Calculated properties

LiCd2GaS4 (space group I-42m), +3% biaxial strain in the (001) plane / HSE06 (remark: without LO-TO splitting) / highest Γ-point phonon frequency: 339 1/cm